Task: estimate the ωB97M-V/SMD//B3LYP-D4 result for aqueous GeCl3-OGeH3 (before any attack on the bond shown by the dash).
Answer: bond order (Wiberg) of the Ge–O linkage to the departing fragment 0.86, IAO partial charge of the central Ge 1.26 e, charge of the departing O atom in the intrinsic atomic orbital basis -0.91 e, HOMO energy -11.181 eV and ε_LUMO (orbital may be diffuse) -0.117 eV

Q: What does ωB97M-V/SMD//B3LYP-D4 give for the first intermediate of Ge–O bond scission in Ge(OH)3-OGe(OH)3 (GeO2 cluster model) by HBr in water (3 further explicit waters, etchant at 1 mol/L, its parts already together, associative path; at this point: adduct)?
A: The bond order (Wiberg) of the Ge–O linkage to the departing fragment is 0.61, the IAO partial charge of the central Ge is 1.63 e, the charge of the departing O atom in the intrinsic atomic orbital basis is -0.93 e and the Wiberg index of the Ge–Br bond just formed is 0.42.

Task: estimate the ωB97M-V/SMD//B3LYP-D4 result for the first Ge-O hydrolysis transition state (GeO2 cluster model GeCl2(OH)-OGeH3, aqueous) (3 further explicit waters, in pure water, associative path; at this point: Ge-O forms).
Answer: bond order (Wiberg) of the Ge–O linkage to the departing fragment 0.80, IAO partial charge of the central Ge 1.42 e, charge of the departing O atom in the intrinsic atomic orbital basis -0.90 e and Wiberg bond order (WBO) of the forming germanium–oxygen bond 0.14

Task: estimate the ωB97M-V/SMD//B3LYP-D4 result for the first transition state in the aqueous cleavage of the Ge-O bond of GeCl(OH)2-OGeH3 (a cluster model of GeO2) by OH⁻ (3 further explicit waters, etchant at 1 mol/L, associative path; at this point: Ge-O forms and 2 H transfers).
Answer: bond order (Wiberg) of the Ge–O linkage to the departing fragment 0.72, IAO partial charge of the central Ge 1.58 e, charge of the departing O atom in the intrinsic atomic orbital basis -0.92 e and Wiberg bond order (WBO) of the forming germanium–oxygen bond 0.36

Task: estimate the ωB97M-V/SMD//B3LYP-D4 result for the second intermediate in the aqueous cleavage of the Ge-O bond of Ge(OH)3-OGe(OH)3 (a cluster model of GeO2) by NH3 (3 further explicit waters, etchant at 1 mol/L, associative path; at this point: adduct).
Answer: bond order (Wiberg) of the Ge–O linkage to the departing fragment 0.60, IAO partial charge of the central Ge 1.67 e, charge of the departing O atom in the intrinsic atomic orbital basis -0.96 e and Wiberg index of the Ge–N bond just formed 0.46

Task: estimate the ωB97M-V/SMD//B3LYP-D4 result for the second reaction intermediate (IM2) in the aqueous-phase Ge–O scission of the GeO2 model cluster Ge(OH)3-OGe(OH)3 by HF (3 further explicit waters, etchant at 1 mol/L, associative path; at this point: adduct).
Answer: bond order (Wiberg) of the Ge–O linkage to the departing fragment 0.39, IAO partial charge of the central Ge 1.79 e, charge of the departing O atom in the intrinsic atomic orbital basis -0.81 e and Wiberg index of the Ge–F bond just formed 0.52

Task: estimate the ωB97M-V/SMD//B3LYP-D4 result for the second intermediate in the aqueous cleavage of the Ge-O bond of Ge(OH)2F-OGe(OH)3 (a cluster model of GeO2) by acid hydrolysis with H3O⁺ (3 further explicit waters, etchant at 1 mol/L, associative path; at this point: adduct).
Answer: bond order (Wiberg) of the Ge–O linkage to the departing fragment 0.49, IAO partial charge of the central Ge 1.78 e and charge of the departing O atom in the intrinsic atomic orbital basis -0.88 e

Q: What does ωB97M-V/SMD//B3LYP-D4 give for the first intermediate in the aqueous cleavage of the Ge-O bond of GeF3-OGe(OH)3 (a cluster model of GeO2) by HF with H3O⁺ (3 further explicit waters, etchant at 1 mol/L, its parts already together, associative path; at this point: adduct)?
A: The bond order (Wiberg) of the Ge–O linkage to the departing fragment is 0.73, the IAO partial charge of the central Ge is 1.91 e and the charge of the departing O atom in the intrinsic atomic orbital basis is -0.93 e.

Q: What does ωB97M-V/SMD//B3LYP-D4 give for the fourth transition state in the aqueous cleavage of the Ge-O bond of Ge(OH)F2-OGe(OH)3 (a cluster model of GeO2) by HF with H3O⁺ (3 further explicit waters, etchant at 1 mol/L, its parts already together, associative path; at this point: Ge-O breaks and H transfer)?
A: The bond order (Wiberg) of the Ge–O linkage to the departing fragment is 0.06, the IAO partial charge of the central Ge is 1.86 e and the charge of the departing O atom in the intrinsic atomic orbital basis is -0.83 e.

Q: What does ωB97M-V/SMD//B3LYP-D4 give for the second intermediate in the aqueous cleavage of the Ge-O bond of GeF3-OSiH3 (a cluster model of SiGe's oxide) by F⁻ (3 further explicit waters, etchant at 1 mol/L, associative path; at this point: adduct)?
A: The bond order (Wiberg) of the Ge–O linkage to the departing fragment is 0.58, the IAO partial charge of the central Ge is 1.84 e and the charge of the departing O atom in the intrinsic atomic orbital basis is -0.98 e.

Task: estimate the ωB97M-V/SMD//B3LYP-D4 result for the second transition state (TS2) in the mechanism by which H3PO4 cleaves the Ge–O bond of Ge(OH)3-OGe(OH)3 (a cluster representing GeO2) in water (3 further explicit waters, etchant at 1 mol/L, associative path; at this point: Ge-O breaks and H transfer).
Answer: bond order (Wiberg) of the Ge–O linkage to the departing fragment 0.39, IAO partial charge of the central Ge 1.74 e and charge of the departing O atom in the intrinsic atomic orbital basis -0.86 e

Task: estimate the ωB97M-V/SMD//B3LYP-D4 result for the first intermediate in the aqueous cleavage of the Ge-O bond of Ge(OH)2F-OGe(OH)3 (a cluster model of GeO2) by F⁻ (3 further explicit waters, etchant at 1 mol/L, associative path; at this point: adduct).
Answer: bond order (Wiberg) of the Ge–O linkage to the departing fragment 0.71, IAO partial charge of the central Ge 1.79 e and charge of the departing O atom in the intrinsic atomic orbital basis -0.94 e